compound  space group  case  method  remark  result
Ta  Im3̄m, No. 229  randomly placed I atoms on Ta sites, 6.0 per 100 lattice sites, atoms at rest, averaged over directions  r2SCAN + Kubo-Greenwood on PBEsol geometries  -  residual resistivity 45.3 μΩ cm; residual resistivity per defect concentration 7.5 μΩ cm per % of sites
N_O defect near the interface between amorphous Al₂O₃ and the amorphous InGaZn₄O₇ beneath it  -  6.4 Å into the amorphous InGaZn4O7 from interface 1, at a site bonded to 1 Ga + 1 In + 2 Zn  HISS  one site in one model; a metastable level in HSE06; the glass itself may hold the carrier; includes a wider rearrangement of the stack; the same calculation in HSE06 missed its lab check  transition level above valence band of amorphous InGaZn4O7 (+1/0) 2.55 eV
(010)-oriented monoclinic ZrO₂ between two (001)-oriented TiN electrodes with O added at an areal density of 5.5 nm⁻²  -  O atom (bonded to 1 C at 1.30 Å, 1 Ti at 2.08 Å and 1 Zr at 2.18 Å; bonded to the added C; 1.7 Å into the monoclinic ZrO2(010) from the electrode's outer plane) at interstitial C (1.3 Å outside the electrode's outer plane) in a stack  r2SCAN ΔSCF  atoms' shifts narrowly missed their lab check; one small model of the interface  core-level O 1s binding-energy shift (relative to the same atom without the defect) 2.81 eV
cyclo-CH₂CH₂CH₂CH₂CH₂CH₂ adsorbed on the Al/Ru-terminated RuAl(110) surface  -  -  optB88-vdW//rev-vdW-DF2  the same calculation in rev-vdW-DF2 missed its lab check on binding energies  harmonic free energy of adsorption at 10 Pa (200 °C) 0.28 eV; harmonic free energy of adsorption at 10 Pa (300 °C) 0.52 eV; harmonic free energy of adsorption at 10 Pa (400 °C) 0.74 eV
bare W(110)  -  band of the symmetric W-O stretch of O bonded to Mo and two W (mixed with the Mo-O stretch of O bonded to Mo and two W; one mode per cell) at the reacting site after the step MoO2Cl2 → MoO2Cl* + Cl*, 1.1 nm² cell  r2SCAN+rVV10  not checked against measurements; the product may have lower forms  infrared intensity (per cell, field normal to the surface) 1.3 km/mol
cubic GaP  -  Li incorporated on the Ga sublattice, charge -1, spin 1/2, about C3v symmetry  HSE06  -  net spin on all the Ga atoms 0.05 electrons; net spin on all the Li atoms 0.06 electrons; net spin on all the P atoms 0.89 electrons
amorphous In-Ga oxide (In:Ga = 2:1)  -  metal atom (of those within 4 Å) whose 1s level changes most at an O vacancy (charge +2)  LAK on r2SCAN geometries  such values missed their lab check, which had only other elements; a learned potential made the glass; some sites include a lasting rearrangement of the glass  size of the quadrupole coupling C_Q of ¹¹⁵In (mean over the 5 sites where it's bonded to 6 O) 190 MHz
AlN(101̄0) surface with every topmost Al capped by one NH₂ and every topmost N by one H  -  adsorbed product of the step N-AlMe(OiPr)* + N2H4 → N-Al(OiPr)(NHNH2)* + CH4 (earlier: AlMe2(OiPr) monomer binds at N-H and loses Me as CH4), coverage 1.08 per nm²  r2SCAN on r2SCAN+rVV10 geometries  the product may have lower forms  shift of the vacuum level by the adsorbate (relative to the adsorbate-free surface) -0.34 eV
Ta at the coincidence interface of Rh(111) with two sheets of graphene  -  one solute atom per 0.81 nm², matched at 13:16 surface cells, rotated by 13.9°, graphene strained by -1.6% and -1.6%  r2SCAN+rVV10  not checked against measurements; an idealized interface, with no sites tried inside the graphene; the host has moments that may be an artifact  free-surface segregation energy from a substitutional site in bulk Rh (negative if bound) (solute on the Rh fracture surface) -0.43 eV
rutile GeO₂ (P42/mnm) with Nb/(Nb+Ge) = 6.25% (2.2×10²¹ cm⁻³)  -  periodic array of neutral dopants, at the undoped r2SCAN lattice, no spin-orbit coupling  TASK on r2SCAN geometries  not checked against measurements  magnetic moment per dopant 1 μB; magnetic moment on Nb 0.82 μB; magnetic moment on Nb's neighbors -0.12 μB
aqueous [Hf(C6H6NO6)(OH)(H2O)3]  -  dodecahedral, singlet, ligand bound by 1 amine N and 3 carboxyl O; ligand, in any protonation state: nitrilotriacetate  B3LYP-D4/C-PCM with no outer waters  -  highest harmonic wavenumber 3838 cm-1
CoSi  P2₁3, No. 198  free-standing 1.75 nm thick (100) film, 32 atomic layers, both faces Co/Si-terminated and cut 0.87 Å above the next Co/Si layer, with 5.2 F atoms/nm² adsorbed in an ordered layer on the top face, 300 K, current along the more conductive in-plane <100> axis  RPBE on rescaled r2SCAN geometries  not checked against measurements; functionals differ widely on its moments  ballistic conductance per width (Fermi level shifted by -0.2 eV) 6.24 G₀/nm; ballistic conductance per width (Fermi level shifted by -0.1 eV) 4.89 G₀/nm; ballistic conductance per width (Fermi level shifted by +0.1 eV) 4.27 G₀/nm; ballistic conductance per width (Fermi level shifted by +0.2 eV) 4.20 G₀/nm
gaseous W(CO)4(CNMe)  -  name: tetracarbonyl(methyl isocyanide)tungsten  G0W0@ωB97X-D3(BJ)//ωB97X-D3(BJ)  not checked against measurements  binding energy of occupied level 13 (counted from the highest, with levels of like energy grouped) 17.5 eV; binding energy of occupied level 14 (counted from the highest, with levels of like energy grouped) 18.1 eV; binding energy of occupied level 15 (counted from the highest, with levels of like energy grouped) 18.8 eV; binding energy of occupied level 16 (counted from the highest, with levels of like energy grouped) 18.9 eV; binding energy of occupied level 17 (counted from the highest, with levels of like energy grouped) 25.5 eV; binding energy of occupied level 18 (counted from the highest, with levels of like energy grouped) 30.3 eV
α-cristobalite SiO2(101) with 4.9 single silanols per nm²  -  etch step (*O)2(*S)SiF + H(g) → (*O)2SiHF + *S• (H• breaking the Si-S back bond, from the Si side; S in place of one of the site's O neighbours), 1.63 nm² cell  transition-state theory on rev-vdW-DF2//r2SCAN+rVV10  r2SCAN+rVV10 missed its lab check on barriers; a lower path may exist; semilocal DFT tends to lower or remove radicals' barriers  log10 of the rate of crossing the barrier in s⁻¹ (from the gas at 1 Torr, per free site, 25 °C) 0.1; log10 of the rate of crossing the barrier in s⁻¹ (from the gas at 1 Torr, per free site, 250 °C) 2.1; log10 of the rate of crossing the barrier in s⁻¹ (from the gas at 1 Torr, per free site, 600 °C) 3.1
Ta₄N₅  I4/m, No. 87  Ni incorporated on the Ta sublattice  RPBE on r2SCAN geometries  not checked against measurements  solution energy (against bulk Ni and bulk Ta) 3.04 eV
wurtzite GaN  P63mc  B on Ga's site next to Zn on Ga's site, charge 0, spin 1/2, about C1 symmetry, nucleus: B with 3 N at 1.49 to 1.55 Å, part of the defect, 2.78 Å from the atom with the most spin  HSE06  -  quadrupole coupling eQVzz/h of ¹¹B 3.62 MHz; field-gradient asymmetry η 0.19; net spin on the atom (in its Voronoi cell) -0.001 electrons; net p spin on the atom (in its PAW sphere) -0.005 electrons
amorphous In-Zn-O with In:Zn = 2:1  -  In atom (with a share of the trapped electrons; neighbours O at 2.08, 2.09 and 2.28 Å; nearest metal Zn at 2.60 Å; 2.93 Å from the defect) at interstitial H (charge -1; as a hydroxyl; nearest metals Zn at 2.4 Å, In at 2.8 Å, In at 2.9 Å, In at 3.0 Å and In at 3.1 Å)  r2SCAN  not checked against measurements; a learned potential made the glass; metals trap two of the electrons, and in HSE06 such forms are almost never as stable as charge +1; without the cell's charged background, about 0.2 eV higher per unit of positive charge; with the core hole its sign may differ  initial-state In 1s binding-energy shift (relative to its element's mean in the defect-free film) 0.35 eV; initial-state In 1s binding-energy shift (relative to the same atom without the defect) 0.45 eV
GaN (P63mc) with B on 2.78% of the Ga sites (1.2×10²¹ cm⁻³)  -  periodic array of neutral dopants, at the undoped r2SCAN lattice, no spin-orbit coupling  LAK on r2SCAN geometries  not checked against measurements  band velocity relative to the undoped band's (corrected for the array's band folding, conduction band, at the level that one electron per dopant would reach) 0.97; spectral weight kept by the unfolded band (conduction band, at the level that one electron per dopant would reach) 95 %; share of the band on B (conduction band, at the level that one electron per dopant would reach) 1.0 %; share of the band on the replaced atom before doping (conduction band, at the level that one electron per dopant would reach) 1.0 %
amorphous Ga2O3  -  Ga atom (bonded to 5 O; 3.79 Å from the defect) at an O vacancy holding one H (charge +1; as H on metal; the missing O was bonded to 3 Ga; nearest metals Ga at 1.8 Å, Ga at 2.2 Å, Ga at 2.3 Å, Ga at 3.1 Å and Ga at 3.6 Å)  r2SCAN  not checked against measurements; a learned potential made the glass; without the cell's charged background, about 0.2 eV higher per unit of positive charge; with the core hole its sign may differ  initial-state Ga 1s binding-energy shift (relative to its element's mean in the defect-free film) -0.01 eV; initial-state Ga 1s binding-energy shift (relative to the same atom without the defect) 0.03 eV
MgF₂(110)  -  reaction Mg(acnac)2* → Mg vacancy + Mg(acnac)2(g) (acnac = 4-iminopent-2-en-2-olate) at a top Mg atom (originally bonded to 5 F), 1.58 nm² cell  rev-vdW-DF2//r2SCAN+rVV10  not checked against measurements; a state may be metastable  desorption energy of the etch product 3.43 eV
HfB2  P6/mmm  N migration by the interstitial mechanism, at the highest saddle for diffusion in three dimensions, N next to 2 B and 3 Hf  r2SCAN  -  Bader charge of N -1.85 e; Bader volume of N 8.5 Å³
a rearranged form of bare monoclinic ZrO2(001), after adsorbing 8.4 HCl per nm²  -  1.07 nm² cell  r2SCAN+rVV10  a rebuilt layer, which a real surface needn't reach  mean Bader charge (added H bonded to 1 O) 0.63 e; mean H-O bond length (added H bonded to 1 O) 0.976 Å
bare TiN(100)  -  ordered monolayer of the amine C4H11N (R-NH2 → RNH2*, R = butyl), 3.2 molecules per nm², 2 per cell  BEEF-vdW on rev-vdW-DF2 geometries  this kind of calculation missed its lab check; such changes were mostly too negative; its size may be too small, as electrons can leak through the layer  change in work function on coating -1.22 eV
solid Pt(C10H5F7NO)2 (C10H5F7NO has SMILES [O-]C(=Cc1ccccn1)C(F)(F)C(F)(F)C(F)(F)F)  -  molecular crystal, space group P21/c, 2 formula units per primitive cell, hypothetical packing copied from the Pd analogue  r2SCAN+rVV10//rev-vdW-DF2  the same calculation in rev-vdW-DF2 missed its lab check on differences between like compounds  sublimation enthalpy at 298 K 181.5 kJ/mol
polar orthorhombic ZrO₂ (space group Pca2_1) with 6.25% of the cations replaced by Sc and 3.12% of the anions replaced by H  -  stress-free, one quasi-random Zr30Sc2O62H2 cell  r2SCAN+rVV10  not checked against measurements  lattice constant a 5.259 Å; lattice constant b 5.056 Å; lattice constant c 5.085 Å
V_O with added H near the a-Al₂O₃/a-SiO₂ interface  -  1.2 Å into the amorphous Al2O3 from interface 2  HSE06  one site in one model; a lower structure may be missing; not checked against measurements  passivation reaction energy (negative if exothermic) exchanging atoms with H2 molecules (Fermi level at mid-gap of amorphous Al2O3) -0.29 eV
reaction Ti(CH3CH(CH3)O)* → Ti(CH3CH(CH2)O)* + H* on Si/Ti-terminated C54-TiSi2(131) (axes a < b < c)  -  -  optB88-vdW//rev-vdW-DF2  this method puts whole depositions too far uphill  reaction energy (each species adsorbed separately) 0.35 eV
reconstructed OH-terminated amorphous InGaZnO₄ surface after OH-to-F exchange at 6.9 nm⁻²  -  recoil ejection of GaF from the surface, kick along the outward normal to the group GaF as a whole with ligands that it shared with its neighbours, which has 3 Ga-O, 1 Ga-F and 1 F-In bonds to the surface and whose Ga lies 1.70 Å below the highest atom, 1.16 nm² cell at 0 K  r2SCAN molecular dynamics  not checked against measurements; it passes close to another atom; a learned potential made the glass; the threshold for a recoil of one of its atoms alone could be quite different  threshold recoil energy (at which the Ga leaves as GaFO) 13.8 eV
non-crystalline In–Ga–Zn oxide with [In]:[Ga]:[Zn] = 1:2:1  -  O atom (of a hydroxyl; neighbours Ga at 1.88 Å (which has 4 O), Zn at 2.07 Å (4 O); H at 0.969 Å; 0.97 Å from the defect) at interstitial H (charge -1; as a hydroxyl; nearest metals Ga at 2.4 Å, Zn at 2.6 Å, In at 3.0 Å, Ga at 3.1 Å and Ga at 3.5 Å)  r2SCAN  not checked against measurements; a learned potential made the glass; it may ionize in a larger cell; metals trap two of the electrons, and in HSE06 such forms are almost never as stable as charge +1; without the cell's charged background, about 0.2 eV higher per unit of positive charge; with the core hole its sign may differ  initial-state O 1s binding-energy shift (relative to its element's mean in the defect-free film) 1.15 eV; initial-state O 1s binding-energy shift (relative to the same atom without the defect) 1.14 eV
reaction SiH3N(CH3)2* → N(CH3)2* + SiH3* on Si-terminated NbSi2(10-12) precovered with 3.9 N(CH3)2 per nm²  -  1.53 nm² cell  harmonic transition-state theory on r2SCAN+rVV10//rev-vdW-DF2  the same calculation in rev-vdW-DF2 missed its lab check on clean surfaces' barriers; the layer rearranges into a higher form than its reference, and a lower one may exist; the barrier may be far too high, as the top wasn't joined to the reactant; a lower path, on which other bonds change too, may exist; no saddle, as the path falls straight to the products; may be too fast, as any rise to the separated fragments isn't counted  log10 of the reaction probability per collision from the gas (300 °C, if the layer doesn't block it) -11.0
hydroxylated alpha-Al₂O₃ (0001) surface with 15.3 bridging OH groups per square nanometre  -  reaction O-AlMe(OiPr)* + O3 → O-AlMe(OCMe2-OOOH)* (oxidant's insertion; following O-H* + AlMe2(OiPr) → O-AlMe(OiPr)* + CH4; the grafted Al is bonded to one O and one OH of the surface), 1.37 nm² cell  r2SCAN+rVV10  not checked against measurements; an electron probably moves on adsorption; its electronic state is in doubt; the surface has already gained unpaired spins  adsorption energy before reaction (negative if bound) -1.39 eV
ZrCp(NMe2)3 adsorbed on bare bixbyite In2O3(111)  -  coverage 0.56 per nm², intact  r2SCAN+rVV10  -  net Bader charge on the adsorbate 0.17 e; vacuum level shift on adsorption -0.75 eV